First-principles data

At the PBEsol level, CdGeP₂ chalcopyrite shows a G_Hill of 37.31 GPa, a polycrystalline Young's modulus (Hill) of 95.98 GPa, an elastic constant C11 of 111.0 GPa, an elastic constant C12 of 57.13 GPa, an elastic constant C13 of 59.26 GPa and an elastic constant C33 of 101.2 GPa.
According to PET-MAD-S 1.6 (machine-learned potential), monoclinic Pb₃GeSi₁₄C₂ (Pm, no. 6) has a G_Hill of 42.95 GPa, a polycrystalline Young's modulus (Hill) of 108.5 GPa, a maximum zone-centre phonon frequency ω_max of the modelled cell of 751.3 cm-1, a ΔH_mix relative to Ge₂Si₇C (R3m) and Pb₂Si₇C (R3m) of 32.68 meV per atom, a Poisson's ratio from the Hill-averaged bulk and shear moduli of 0.264 and a longitudinal wave velocity of the polycrystalline aggregate of 5.495 km s⁻¹.
According to PET-OMAD-S (machine-learned potential), trigonal Ga₃AuSc₂ (P3m1, no. 156) has a G_Hill of 53.60 GPa, a polycrystalline Young's modulus (Hill) of 134.9 GPa, an elastic constant C11 of 177.0 GPa, an elastic constant C12 of 86.43 GPa, an elastic constant C13 of 49.50 GPa and an elastic constant C33 of 133.7 GPa.
According to PBEsol, Sb2Te2SeS (P-1) has a G_Hill of 11.64 GPa, a polycrystalline Young's modulus (Hill) of 29.76 GPa, a maximum zone-centre phonon frequency ω_max of the modelled cell of 303.9 cm-1, a ΔH_mix relative to SbTeSe (C2/m) and SbTeS (C2/m) of 2.256 meV per atom, a Poisson's ratio from the Hill-averaged bulk and shear moduli of 0.279 and a longitudinal wave velocity of the polycrystalline aggregate of 2.538 km s⁻¹.
At the r2SCAN+D3(BJ) level, monoclinic La₄SiGeBr₄ (P2/m, no. 10) shows a G_Hill of 15.23 GPa, a polycrystalline Young's modulus (Hill) of 37.85 GPa, a maximum zone-centre phonon frequency ω_max of the modelled cell of 265.2 cm-1, a ΔH_mix relative to La₂SiBr₂ (R3̄m) and La₂GeBr₂ (R3̄m) of -0.051 meV per atom and a Poisson's ratio from the Hill-averaged bulk and shear moduli of 0.243.
At the MACE-MPA-0+D3(BJ) (machine-learned potential) level, Cs2SrZn2Se4 (C2/m) shows a G_Hill of 16.02 GPa, a polycrystalline Young's modulus (Hill) of 40.17 GPa, a Poisson's ratio from the Hill-averaged bulk and shear moduli of 0.254, a longitudinal wave velocity of the polycrystalline aggregate of 3.171 km s⁻¹, a vt (polycrystal) of 1.821 km s⁻¹ and an elastic-constant Debye temperature TD of 192.6 K.
According to PET-OMAD-S (machine-learned potential), Sc6As2SeS3 (C2) has a G_Hill of 53.90 GPa, a polycrystalline Young's modulus (Hill) of 136.2 GPa, a maximum zone-centre phonon frequency ω_max of the modelled cell of 320.1 cm-1, a ΔH_mix relative to Sc₃AsSe₂ (Immm) and Sc₃AsS₂ (Immm) of 2.225 meV per atom, a Poisson's ratio from the Hill-averaged bulk and shear moduli of 0.264 and a longitudinal wave velocity of the polycrystalline aggregate of 6.131 km s⁻¹.
At the PET-OMat-S (machine-learned potential) level, Ir4Ag2Rh (Cmcm) shows a G_Hill of 88.12 GPa, a polycrystalline Young's modulus (Hill) of 230.8 GPa, a maximum zone-centre phonon frequency ω_max of the modelled cell of 209.5 cm-1, a ΔH_mix relative to Ir₄Rh₃ (I4/mmm) and Ir₄Ag₃ (I4/mmm) of 106.7 meV per atom, a Poisson's ratio from the Hill-averaged bulk and shear moduli of 0.310 and a longitudinal wave velocity of the polycrystalline aggregate of 4.362 km s⁻¹.
According to PBEsol, trigonal PbLiRbCl₆ (P312, no. 149) has a G_Hill of 5.68 GPa, a polycrystalline Young's modulus (Hill) of 14.91 GPa, an elastic constant C11 of 24.89 GPa, an elastic constant C12 of 11.19 GPa and an elastic constant C13 of 9.20 GPa.
At the PET-MAD-S 1.6 (machine-learned potential) level, monoclinic W₆Si₃CN₂ (P2, no. 3) shows a G_Hill of 122.5 GPa, a polycrystalline Young's modulus (Hill) of 319.3 GPa, a maximum zone-centre phonon frequency ω_max of the modelled cell of 659.5 cm-1, a ΔH_mix relative to W₂SiN (Pmm2) and W₂SiC (Pmm2) of -8.524 meV per atom, a Poisson's ratio from the Hill-averaged bulk and shear moduli of 0.303 and a longitudinal wave velocity of the polycrystalline aggregate of 5.735 km s⁻¹.
At the MACE-MPA-0 (machine-learned potential) level, NaAg2AsO4 (I-42m) shows a G_Hill of 12.12 GPa, a polycrystalline Young's modulus (Hill) of 33.93 GPa, an elastic constant C11 of 68.41 GPa, an elastic constant C12 of 43.48 GPa, an elastic constant C13 of 52.08 GPa and an elastic constant C33 of 84.89 GPa.
At the EAM (force field) level, orthorhombic Pd₂Ni₃Fe₃ (Cmmm, no. 65) shows a G_Hill of 48.56 GPa, a polycrystalline Young's modulus (Hill) of 131.4 GPa, a maximum zone-centre phonon frequency ω_max of the modelled cell of 263.6 cm-1, a ΔH_mix relative to Fe₃Pd₅ (Cmmm) and Fe₃Ni₅ (Cmmm) of 28.70 meV per atom, a Poisson's ratio from the Hill-averaged bulk and shear moduli of 0.352 and a longitudinal wave velocity of the polycrystalline aggregate of 4.773 km s⁻¹.
At the PET-MAD-S 1.6 (machine-learned potential) level, orthorhombic ZnHg₃CdSe₅ (Imm2, no. 44) shows a G_Hill of 16.37 GPa, a polycrystalline Young's modulus (Hill) of 44.22 GPa, a Poisson's ratio from the Hill-averaged bulk and shear moduli of 0.351, a longitudinal wave velocity of the polycrystalline aggregate of 3.199 km s⁻¹, a vt (polycrystal) of 1.535 km s⁻¹ and an elastic-constant Debye temperature TD of 169.1 K.
According to PET-OMAD-S (machine-learned potential), MgRh3B (Pm-3m) has a G_Hill of 96.13 GPa, a polycrystalline Young's modulus (Hill) of 247.2 GPa, an elastic constant C11 of 385.7 GPa, an elastic constant C12 of 95.30 GPa, an elastic constant C44 of 72.52 GPa and a Poisson's ratio from the Hill-averaged bulk and shear moduli of 0.285.
According to PBEsol, hexagonal CuBa₂LiP₂ (P6̄m2, no. 187) has a G_Hill of 35.55 GPa, a polycrystalline Young's modulus (Hill) of 87.32 GPa, an elastic constant C11 of 104.1 GPa, an elastic constant C12 of 28.06 GPa and an elastic constant C13 of 31.99 GPa.
At the PET-OMat-S (machine-learned potential) level, monoclinic NiZr₂Si₂ (C2/m, no. 12) shows a G_Hill of 89.01 GPa, a polycrystalline Young's modulus (Hill) of 223.7 GPa, a Poisson's ratio from the Hill-averaged bulk and shear moduli of 0.257, a longitudinal wave velocity of the polycrystalline aggregate of 6.663 km s⁻¹, a vt (polycrystal) of 3.813 km s⁻¹ and an elastic-constant Debye temperature TD of 499.2 K.
According to MACE-MPA-0 (machine-learned potential), Ti2NiP (P21/m) has a G_Hill of 67.11 GPa, a polycrystalline Young's modulus (Hill) of 175.9 GPa, a Poisson's ratio from the Hill-averaged bulk and shear moduli of 0.311, a longitudinal wave velocity of the polycrystalline aggregate of 6.618 km s⁻¹, a vt (polycrystal) of 3.468 km s⁻¹ and an elastic-constant Debye temperature TD of 481.6 K.
According to PET-OMAD-S (machine-learned potential), orthorhombic Ti₆Sc₂AsP₃ (Amm2, no. 38) has a G_Hill of 69.21 GPa, a polycrystalline Young's modulus (Hill) of 176.2 GPa, a maximum zone-centre phonon frequency ω_max of the modelled cell of 386.6 cm-1, a ΔH_mix relative to ScTi₃As₂ (I4mm) and ScTi₃P₂ (I4mm) of 2.422 meV per atom, a Poisson's ratio from the Hill-averaged bulk and shear moduli of 0.273 and a longitudinal wave velocity of the polycrystalline aggregate of 6.742 km s⁻¹.
At the vdW-DF-C09 level, orthorhombic CdNa₂Br₂Cl₂ (Cmmm, no. 65) shows a G_Hill of 11.64 GPa, a polycrystalline Young's modulus (Hill) of 29.27 GPa, a maximum zone-centre phonon frequency ω_max of the modelled cell of 230.4 cm-1, a ΔH_mix relative to Na₂CdBr₄ (Cmmm) and Na₂CdCl₄ (Cmmm) of -12.41 meV per atom, a Poisson's ratio from the Hill-averaged bulk and shear moduli of 0.257 and a longitudinal wave velocity of the polycrystalline aggregate of 3.166 km s⁻¹.
At the PET-OMat-S (machine-learned potential) level, tetragonal Mn₂WMoV₁₂ (I4/mmm, no. 139) shows a G_Hill of 32.28 GPa, a polycrystalline Young's modulus (Hill) of 91.85 GPa, a maximum zone-centre phonon frequency ω_max of the modelled cell of 301.4 cm-1, a ΔH_mix relative to V₆MoMn (P4/mmm) and V₆WMn (P4/mmm) of -0.187 meV per atom, a Poisson's ratio from the Hill-averaged bulk and shear moduli of 0.423 and a longitudinal wave velocity of the polycrystalline aggregate of 5.557 km s⁻¹.
According to PET-OMat-S (machine-learned potential), monoclinic Co₃Ir₆Sc₂Zr (C2/m, no. 12) has a G_Hill of 101.7 GPa, a polycrystalline Young's modulus (Hill) of 264.7 GPa, a maximum zone-centre phonon frequency ω_max of the modelled cell of 285.6 cm-1, a ΔH_mix relative to ZrIr₂Co (P4/mmm) and ScIr₂Co (P4/mmm) of 1.827 meV per atom, a Poisson's ratio from the Hill-averaged bulk and shear moduli of 0.301 and a longitudinal wave velocity of the polycrystalline aggregate of 4.996 km s⁻¹.
According to PET-OMat-S (machine-learned potential), tetragonal Pt₂YB₂C (I4/mmm, no. 139) has a G_Hill of 83.02 GPa, a polycrystalline Young's modulus (Hill) of 219.4 GPa, an elastic constant C11 of 293.1 GPa, an elastic constant C12 of 167.3 GPa, an elastic constant C13 of 141.6 GPa and an elastic constant C33 of 357.0 GPa.
According to Stillinger-Weber (force field), monoclinic Zn₄Cd₂S₂TeSe₃ (C2, no. 5) has a G_Hill of 19.54 GPa, a polycrystalline Young's modulus (Hill) of 53.96 GPa, a maximum zone-centre phonon frequency ω_max of the modelled cell of 396.4 cm-1, a Poisson's ratio from the Hill-averaged bulk and shear moduli of 0.381, a longitudinal wave velocity of the polycrystalline aggregate of 4.298 km s⁻¹ and a vt (polycrystal) of 1.886 km s⁻¹.
According to PET-OMat-S (machine-learned potential), monoclinic In₃AsS₃ (Cm, no. 8) has a G_Hill of 10.77 GPa, a polycrystalline Young's modulus (Hill) of 28.44 GPa, a Poisson's ratio from the Hill-averaged bulk and shear moduli of 0.321, a longitudinal wave velocity of the polycrystalline aggregate of 3.129 km s⁻¹, a vt (polycrystal) of 1.607 km s⁻¹ and an elastic-constant Debye temperature TD of 173.8 K.